Compound	System	Functional	Remark	Onsite force constant Φii of the lanthanum atom along any direction [eV/Å²]
zinc-blende aluminum phosphide	La dopant on an Al site (LaAl), zero net charge	GGA-PBEsol	from a small supercell, whose images affect the defect strongly	9.3